Calculated properties

| formula | symmetry | system | method | remark | result |
|---|---|---|---|---|---|
| GdCd2 | P6/mmm | (11-20) surface, 4.9 Å film | PBEsol | - | mean distance to the nearest neighbour 3.071 Å; distance between the film's outermost nuclei 2.852 Å; shortest distance between two atoms 3.012 Å |
| Mn-Fe-Co compound Mn$_{2}$Fe$_{4}$Co | R3m, #160 | (11$\bar{2}$0) surface plane, thickness t = 3.6 Å | PBEsol | doubtful | theoretical band gap 0.0 eV |
| GaAl$_{2}$PAs$_{2}$ | Immm, #71 | - | HSE06 | - | theoretical band gap 0.0 eV |
| MgPt12Ga3 | P4/mmm | neutral Ga vacancy (site 1 of 2), 32-atom cell | r2SCAN+SOC | - | density of states within about 0.4 eV of the Fermi level 0.687 states/eV per atom |
| BaGe3TeSe3 | Cm | - | PBEsol | - | density 5.621 g/cm³; mean distance to the nearest neighbour 2.640 Å; lattice constant a 8.934 Å; lattice constant b 8.117 Å; lattice constant c 12.46 Å; β of the conventional cell 109.7 ° |
| BaZnGe3 | I4mm | Au substituting for Zn, 1 in 5 | r2SCAN | - | density of states within about 0.4 eV of the Fermi level 0.291 states/eV per atom |
| NbCo4Ag | F-43m | - | PBEsol | - | bulk modulus 214 GPa |
| TiPSe | Immm | - | r2SCAN | - | lattice constant a 3.401 Å; lattice constant b 4.852 Å; lattice constant c 12.11 Å; density 5.247 g/cm³; mean distance to the nearest neighbour 2.504 Å; shortest distance between two atoms 2.292 Å |